PBEsol + harmonic transition-state theory on rescaled r2SCAN geometries and vibrations gives an additional O atom in a-Ti$_{35}$Si$_{22}$N$_{43}$ (over-barrier hopping only, averaged over simulation cells) (remark: not checked against measurements; mostly host atoms move at a saddle, so the prefactor is poor; a most stable site has a host atom moved to another place, and a lower one may have been missed; a site's energy may be too low, if the glass itself settled; a cell of the glass isn't fully settled; the settled glass's own saddles weren't calculated, which makes the barrier unsure; for H in metallic glasses such barriers are mostly above the measured ones; a learned potential made the glass; may be off by several orders of magnitude) a log10 of the diffusivity in m²/s (25 °C) of -45.1, a log10 of the diffusivity in m²/s (100 °C) of -37.3 and a log10 of the diffusivity in m²/s (400 °C) of -23.6.
HSE06-D3(BJ)//r2SCAN+rVV10 predicts that the etch step (*O)3Si(OH) + HF(g) + NH3(g) → (*O)2SiF(OH) + *OH + NH3(g) (HF breaking the Si-O back bond, with NH3 as the proton's relay) on (10$\bar{1}$0) α-quartz SiO$_{2}$ bearing 7.6 vicinal OH groups per nm² (computational cell spanning 1.31 nm² in the surface plane) (remark: r2SCAN+rVV10 missed its lab check on barriers; a better way to the gas may need less; a higher saddle may lie on the way; a proton is already shared or passed in the adsorbed state) has an overall barrier (largest rise from any state to a later one, desorption included) of 2.21 eV.
r2SCAN molecular dynamics gives the recoil ejection of O from the surface of adsorbate-free amorphous HfO$_{2}$ (primary knock-on atom O, 1.21 Å deeper than the outermost atom, 3 O–Hf bonds to the slab, directed along the normal toward vacuum, 1.19 nm² cell, 0 K) (remark: not checked against measurements; a weaker kick sends it skimming sideways, and might free it in the end; a learned potential made the glass) a threshold recoil energy of 10.8 eV and a ratio of the threshold recoil energy to the frozen-atom removal energy of 1.12.
DFT-HSE06 predicts that a dangling bond on an As atom back-bonded to one As, one Ga and one In, near the interface between Al$_{2}$O$_{3}$ and In$_{0.5}$Ga$_{0.5}$As(001) terminated by As (1.4 Å into the In0.5Ga0.5As from interface 2, the lower As-terminated (001) face of In0.5Ga0.5As against Al2O3, total charge 0, reaction: As-F + H2O → As-OH + HF) (remark: one path at one site in one model; the bonds that change differ from those named; an end point may not be fully relaxed; the path dips below its end; the end differs between HSE06 and r2SCAN; not checked against measurements) has a reaction energy (final less initial state) of 0.77 eV.
DFT-r2SCAN predicts that Nb at a Σ = 5 (001) twist boundary in fcc Rh (A = 0.72 nm² per solute) (remark: this method missed its lab check) has a segregation energy from a substitutional site in bulk Rh (negative if bound) (most stable site) of -0.19 eV.
PBEsol on r2SCAN geometries predicts that substitutional Mn on the Nb site (Mn$_\text{Nb}$) in hexagonal niobium disilicide (P6$_{2}$22, hexagonal) has a magnetic moment of Mn of 0.85 μB.
PBE0-D3(BJ)//ωB97X-D3(BJ) predicts that the reactant complex of the gas-phase ligand exchange WHCl5 + BH3 → WH2Cl4 + BH2Cl (singlet) (remark: not checked against measurements) has an enthalpy at 298 K relative to the separated reactants of -44.6 kJ/mol.
DFT-PBEsol gives GaN:Mg,Hf (8.33 and 8.33 cat%, respectively), layered hexagonal structure with the layers fixed flat (in-plane cell vectors of the wurtzite phase's (0001) plane scaled by -2% biaxial strain, one special quasi-random Ga$_{40}$Mg$_{4}$Hf$_{4}$N$_{48}$ cell) (remark: not checked against measurements) an energy relative to the wurtzite film of 523.7 meV per formula unit.